| formula | space group | system | theory | remark | result |
|---|---|---|---|---|---|
| rock-salt ScC | Fm-3m | (001) surface, 13.9 Å film | BLYP | - | near-Fermi-level density of states (DOS, window half-width ≈ 0.2 eV) 0.790 states/eV per atom |
| hexagonal NbSSe | P6₃mc | sheet, 4L | rev-vdW-DF2 | - | near-Fermi-level density of states (DOS, window half-width ≈ 0.2 eV) 0.912 states/eV per atom |
| BaFe2PAs | I4mm | (100) surface, 5.8 Å film | r²SCAN | doubtful | near-Fermi-level density of states (DOS, window half-width ≈ 0.2 eV) 1.002 states/eV per atom |
| CaGeSi | R3m | (11-20) surface, 5.9 Å film | PBE+D3(BJ) | - | near-Fermi-level density of states (DOS, window half-width ≈ 0.2 eV) 0.755 states/eV per atom |
| (010) orthorhombic ordered CoP₀.₅As₀.₅ surface | Pmn2₁ | 15.6 Å thick | GGA-PBEsol | - | near-Fermi-level density of states (DOS, window half-width ≈ 0.2 eV) 0.640 states/eV per atom |
| tetragonal CeCo₂Si₂ | I4/mmm | - | r²SCAN | doubtful | near-Fermi-level density of states (DOS, window half-width ≈ 0.2 eV) 0.925 states/eV per atom |
| (001) monoclinic ordered NiGe₀.₅Si₀.₅ surface | P2₁/m | 5.7 Å thick | GGA-PBEsol | - | near-Fermi-level density of states (DOS, window half-width ≈ 0.2 eV) 0.561 states/eV per atom |
| rhombohedral GeGaSbTe₄ | R3m | - | LDA | doubtful | near-Fermi-level density of states (DOS, window half-width ≈ 0.2 eV) 0.644 states/eV per atom |
| rock-salt InN | Fm-3m | (001) surface, 4.7 Å film | GGA-PBE | - | near-Fermi-level density of states (DOS, window half-width ≈ 0.2 eV) 0.093 states/eV per atom |
| vulcanite CuTe | Pmmn | - | LDA (VWN) | - | near-Fermi-level density of states (DOS, window half-width ≈ 0.2 eV) 0.398 states/eV per atom; avg. Fermi velocity vF 6.631 10⁵ m/s |
| tetragonal TiVC₂ | P4/mmm | - | r²SCAN | - | near-Fermi-level density of states (DOS, window half-width ≈ 0.2 eV) 0.410 states/eV per atom; avg. Fermi velocity vF 4.582 10⁵ m/s |
| (100) orthorhombic ZrPtSi₂ surface | Pmn2₁ | 4.1 Å thick | GGA-PBEsol | - | near-Fermi-level density of states (DOS, window half-width ≈ 0.2 eV) 0.457 states/eV per atom |
| ZnSnN2 | P-6m2 | (11-20) surface, 7.3 Å film | GGA-PBE | - | near-Fermi-level density of states (DOS, window half-width ≈ 0.2 eV) 0.246 states/eV per atom |
| rhombohedral ReSTe | R3m | sheet, 1L nanosheet | rev-vdW-DF2 | - | near-Fermi-level density of states (DOS, window half-width ≈ 0.2 eV) 0.895 states/eV per atom |
| B20 NiSi | P213 | (001) surface, 8.9 Å film | r²SCAN | - | near-Fermi-level density of states (DOS, window half-width ≈ 0.2 eV) 0.284 states/eV per atom |
| (001) rock salt InP surface | Fm3̄m | 13.7 Å thick | GGA-PBEsol | - | near-Fermi-level density of states (DOS, window half-width ≈ 0.2 eV) 0.527 states/eV per atom |
| (001) monoclinic CoNiSi₂ surface | P2₁ | 17.9 Å thick | GGA-PBE | - | near-Fermi-level density of states (DOS, window half-width ≈ 0.2 eV) 0.481 states/eV per atom |
| L12 TiZn3 | Pm-3m | (111) surface, 8.9 Å film | GGA-PBEsol | - | near-Fermi-level density of states (DOS, window half-width ≈ 0.2 eV) 0.848 states/eV per atom |
| (110) orthorhombic CoNi₂Cu₃ surface | Pmmm | 6.2 Å thick | GGA-PBE | - | near-Fermi-level density of states (DOS, window half-width ≈ 0.2 eV) 0.960 states/eV per atom; spin polarization ratio near the Fermi energy -63.15 %; maximum atom-resolved spin moment 1.867 μB |
| tetragonal InBi | P4/nmm | - | PBE+D4 | doubtful | near-Fermi-level density of states (DOS, window half-width ≈ 0.2 eV) 0.277 states/eV per atom |
| (110) monoclinic ordered W₀.₅Mo₀.₅Si₂ surface | C2/m | 8.9 Å thick | AM05 | - | near-Fermi-level density of states (DOS, window half-width ≈ 0.2 eV) 0.455 states/eV per atom |
| (100) D023 ZrAl₃ surface | I4/mmm | 10.0 Å thick | r²SCAN | - | near-Fermi-level density of states (DOS, window half-width ≈ 0.2 eV) 0.375 states/eV per atom |
| tetragonal IrO₂ | P4₂/mnm | - | GGA-PBE | - | near-Fermi-level density of states (DOS, window half-width ≈ 0.2 eV) 0.481 states/eV per atom |
| hexagonal ZrN | P6₃/mmc | - | GGA-PBE | - | near-Fermi-level density of states (DOS, window half-width ≈ 0.2 eV) 0.367 states/eV per atom |